Calculated properties

| crystal | space group | functional | average electron effective mass [mₑ] |
|---|---|---|---|
| OSb2Sr5Te | P4/mmm | DFT (LDA) | 0.19 |